{"compound": "Mo1 Si2", "space_group": "I4/mmm", "system": "Co_i migration", "method": "r2SCAN", "Bader charge of Co (in the lowest state) [e]": -2.42, "magnetic moment of Co (in the lowest state) [μB]": 0, "relaxation volume (in the lowest state) [Å³]": 16.4, "shortest Co-Si distance (in the lowest state) [Å]": 2.03, "shortest Co-Mo distance (in the lowest state) [Å]": 2.60}
{"compound": "a Ga vacancy near the interface of pseudomorphic Al0.25Ga0.75N on GaN(0001)", "system": "4.2 Å into the GaN from interface 2, the N face, (000-1), of GaN against Al0.25Ga0.75N, at a site bonded to 4 N", "method": "HSE06", "remark": "one site in one model; a broken-symmetry spin state; this method missed its lab check", "effective correlation energy U (charge 0) [eV]": 0.67}
{"compound": "Ir(hfac)(CO)2* → Ir(CF3C(O)CC(CF3)O)(CO)2* + H* on Ir(111) with 5.6 NH nm⁻² preadsorbed", "system": "1.61 nm² cell, hfac: hexafluoroacetylacetonate", "method": "harmonic transition-state theory on r2SCAN+rVV10//rev-vdW-DF2", "remark": "the same calculation in rev-vdW-DF2 missed its lab check on clean surfaces' barriers; the layer rearranges into a lower form than its reference; the layer has a lower arrangement that the search missed; the barrier may be too high, as the path starts above the reactants' lowest state; counts from the reactant's rearranged layer; the top may be too high, as its layer is in a higher form than the reactant's; the search may have missed a lower arrangement of the layer; may be too fast, as any rise to the separated fragments isn't counted", "log10 of the forward rate constant in s⁻¹ (200 °C)": -4.2, "log10 of the forward rate constant in s⁻¹ (300 °C)": -1.2, "log10 of the forward rate constant in s⁻¹ (400 °C)": 0.9}
{"compound": "the reaction Si3H8* + Br* → SiH3SiH2SiH2* + HBr* on Si-terminated Mo3Si(110) precovered with 7.4 Br per nm²", "system": "1.35 nm² cell", "method": "harmonic transition-state theory on optB88-vdW//rev-vdW-DF2", "remark": "the same calculation in rev-vdW-DF2 missed its lab check on clean surfaces' barriers; it may split as it lands; the barrier may be too high, as the path starts above the reactants' lowest state; the layer rearranges into a higher form than its reference, and a lower one may exist", "log10 of the forward rate constant in s⁻¹ (200 °C, per site at unit coverages)": -13.5, "log10 of the forward rate constant in s⁻¹ (300 °C, per site at unit coverages)": -9.3, "log10 of the forward rate constant in s⁻¹ (400 °C, per site at unit coverages)": -6.4}
{"compound": "a-InGaO (In:Ga = 2:1)", "system": "O atom (bonded to 2 In and 2 Ga at 1.91 to 2.52 Å), defect-free, quenched sample 4", "method": "r2SCAN", "remark": "such values missed their lab check; a learned potential made the glass", "quadrupole coupling C_Q of ¹⁷O [MHz]": 4.07, "field-gradient asymmetry η": 0.86}
{"compound": "amorphous ZrO2 on amorphous Al2O3", "system": "interstitial H (charge -1; 3.1 Å into the amorphous Al2O3 from the interface; nearest its centre are H at 0.0 Å, Al at 1.6 Å and O at 2.5 Å) in a stack", "method": "PBEsol on HSE06 geometries", "remark": "atoms' shifts narrowly missed their lab check; one small model of the interface; includes a wider rearrangement of the stack", "initial-state O 1s binding-energy shift caused by the defect (one atom 2.7 Å from the defect's centre) [eV]": -0.04, "initial-state Al 2p binding-energy shift caused by the defect (one atom 2.7 Å from the defect's centre) [eV]": 0.08, "initial-state Al 2p binding-energy shift caused by the defect (one atom 2.9 Å from the defect's centre) [eV]": -0.17, "initial-state Al 2p binding-energy shift caused by the defect (mean over 2 atoms 3.0 Å from the defect's centre) [eV]": -0.05, "initial-state O 1s binding-energy shift caused by the defect (one atom 3.0 Å from the defect's centre) [eV]": -0.12, "initial-state O 1s binding-energy shift caused by the defect (one atom 3.1 Å from the defect's centre, the lower in value of 2 sorts there) [eV]": -0.26}
{"compound": "SiO2 layer on the 4H-SiC(1-100) surface", "system": "C atom (bonded to 4 Si at 1.86 to 2.03 Å; 2.9 Å from the defect's centre; 1.0 Å into the 4H-SiC from the interface) at interstitial H (charge -1; 1.2 Å into the amorphous SiO2 from the interface) in a stack", "method": "HSE06 ΔSCF", "remark": "atoms' shifts narrowly missed their lab check; one small model of the interface; its carriers may lie in a trap of the stack's own; atoms move off their sites; the H stays a proton, with its electrons on the stack's own atoms", "core-level C 1s binding-energy shift (relative to the mean line inside the 4H-SiC without the defect) [eV]": -0.65}
{"compound": "alpha-quartz SiO2", "space_group": "P3_221", "system": "tin-fluorine pair (Sn_Si–F_i), in its lowest form at each charge", "method": "r2SCAN", "remark": "the supercell may bias an open shell's anisotropy; not checked against measurements", "slope of the formation energy with tensile biaxial strain in the (001) plane (charge 0) [meV/%]": -162, "slope of the formation energy with tensile strain under uniaxial stress along [100] (charge 0, minimum over orientations) [meV/%]": -90, "slope of the formation energy with tensile strain under uniaxial stress along [100] (charge 0, maximum over orientations) [meV/%]": -45}
{"compound": "vitreous GeSe2", "system": "reaction Ge-Se + H2S → Ge-SH + H-Se of one molecule with one Ge-Se bond, at one 2.38 Å bond picked for a low product, with the attacked Ge bonded to 4 Se, and the leaving Se to 2 Ge at an angle of 81° to the bond", "method": "PBE0-D3(BJ) on r2SCAN+rVV10 geometries", "remark": "the same calculation in r2SCAN+rVV10 missed its lab check on reaction energies; a learned potential made the glass", "reaction energy (from the free gas and the empty glass, negative if favourable) [eV]": -0.27}
{"compound": "amorphous In-Ga-Zn oxide (In:Ga:Zn = 1:1:4)", "system": "Ga atom (bonded to 4 O; 3.44 Å from the defect) at interstitial H (charge -1; as H on metal; nearest metals In at 1.8 Å, In at 2.1 Å, Zn at 2.2 Å, Zn at 2.4 Å and Zn at 3.2 Å)", "method": "r2SCAN", "remark": "such values missed their lab check; a learned potential made the glass; usually not the lowest form at this charge", "quadrupole coupling C_Q of ⁷¹Ga [MHz]": -13.8, "field-gradient asymmetry η": 0.62}
{"compound": "MgO", "space_group": "Fm-3m", "system": "Hf on Mg's site, charge 0, spin 1, about C2h symmetry, nucleus: Hf with 6 O at 2.19 to 2.22 Å, part of the defect and with the most spin", "method": "HSE06", "remark": "hardly checked against measurements for such a metal; the orbital term is left out, and may be large; the isotropic part lacks core polarization", "isotropic ¹⁷⁷Hf hyperfine coupling a [MHz]": -14.4, "axial ¹⁷⁷Hf hyperfine coupling b (A∥ = a + 2b) [MHz]": 4.51}
{"compound": "interstitial H near the interface of amorphous HfO2 on amorphous SiO2", "system": "0.1 Å into the amorphous HfO2 from interface 1, bonded to 1 O at charge +1, bonded to 1 Si at charge -1", "method": "TASK", "remark": "one site in one model; a metastable level in HSE06; includes a wider rearrangement of the stack; the H stays a proton, with its electrons on the stack's own atoms; not converged with the cell's size; the same calculation in HSE06 missed its lab check", "transition level above valence band of amorphous HfO2 (0/-1) [eV]": 1.35}